gaseous Ru(PF3)5 (p = 10 Pa, p(N2) = 100 Pa) was studied in unimolecular rate theory on ωB97M-V//PBE0-D3(BJ) (remark: this method missed its lab check on main-group rates), where its log10 of the upper limit to the total single-step unimolecular decomposition rate in s⁻¹ at 200 °C equals 0.1.